Computed values

bcc iron (Im-3m, No. 229), (110) surface, 9.9 Å film | AM05 | DOS within ~0.2 eV of EF: 1.135 states/eV per atom | electron spin polarization in an energy window around EF: 21.96 % | highest spin moment of any atom: 2.481 μB